Calculated properties

r²SCAN predicts that HfGe (hafnium germanide) (P2₁/m) has a volume per atom of 18.1 Å³ per atom.
r²SCANh predicts that Ca₇Zn₈NiO₁₆ (calcium zinc nickel oxide) (Pmn2₁) (without spin polarization) has a calculated VBM–CBM gap of 2.69 eV.
r²SCAN+rVV10 predicts that MnAg₁₁GeAs₃Se₁₆ (Cm) (remark: the magnetic order is undecided) has a net magnetic moment μ of 0.16 μB per atom.
r²SCAN predicts that Ru2GeSi (P21) has an E_f of -0.45 eV/atom.